Simulation summary

an isolated pair of neutral Os and Tl atoms, lowest electronic state found, head-on collision, by centre-of-mass energy by scalar-relativistic r2SCAN (remark: not checked against measurements; lacks spin-orbit coupling, which matters here) => minimum interatomic separation R_min in a collision at 1 eV 2.085 Å, minimum interatomic separation R_min in a collision at 3 eV 1.991 Å, minimum interatomic separation R_min in a collision at 10 eV 1.803 Å, minimum interatomic separation R_min in a collision at 30 eV 1.570 Å, minimum interatomic separation R_min in a collision at 100 eV 1.288 Å
two-atom system of uncharged Ta and Hg in free space, head-on impact, CM-frame energies, lowest electronic state obtained by scalar-relativistic r2SCAN (remark: not checked against measurements) => minimum interatomic separation R_min in a collision at 300 eV 1.014 Å, minimum interatomic separation R_min in a collision at 1000 eV 0.775 Å, minimum interatomic separation R_min in a collision at 3000 eV 0.586 Å